Simulation summary

C at the Σ9 (111)/(-1-15)[1-10] asymmetric tilt grain boundary in fcc Cu, interstitial site, solute coverage 3.01 atoms/nm²; r2SCAN (remark: a lower structure may exist); shortest C-Cu distance 2.02 Å; Bader charge of the C solute -0.93 e; expansion normal to the boundary, relative to the clean one 0.18 Å